r²SCAN gives a Zn atom (bonded to 4 O; 3.28 Å from the defect) at an O vacancy holding one H (charge -1; as H on metal; the missing O was bonded to 2 Ga and 2 Zn; nearest metals Zn at 2.0 Å, Ga at 2.0 Å, Zn at 2.0 Å, Ga at 2.4 Å and Zn at 3.3 Å) in am-InGaZnO₄ (remark: such values missed their lab check; a learned potential made the glass; metals trap two of the electrons, and in HSE06 such forms are almost never as stable as charge +1; the sign means little, as η is near 1) a zinc-67 quadrupolar coupling C_Q of 23.7 MHz and an EFG asymmetry parameter η of 0.93.